When a P atom (bonded to O and 3 Cl) of gaseous phosphoryl chloride (POCl3) (free molecule) is calculated with all-electron r²SCAN ΔSCF on r²SCAN+rVV10 geometries, the P 2p3/2 BE shift from P with 3 bonded H neighbors in PH₃ vapor is 3.74 eV.

When a P atom (in ClP; bonded to Cl, and to 2 O of the surface) of reacted PCl3 (split into ClP (on O) and 2 × Cl (on Zr)) on surface-hydroxylated m-ZrO₂(1̄11) (4.5 OH_br/nm²) (coverage 0.75 × 10¹⁴ cm⁻²) is calculated with r²SCAN ΔSCF on r²SCAN+rVV10 geometries (remark: not checked against measurements; other products may be lower), the P 2p3/2 BE shift from P with 3 bonded Cl neighbors in PCl₃ vapor is -2.40 eV, the P 2p3/2 initial-state shift vs. P bound to 3 Cl in PCl₃(g) is -1.04 eV and the P 2p3/2 BE shift due to final-state effects, referenced to P with 3 bonded Cl neighbors in PCl₃ vapor is -1.36 eV.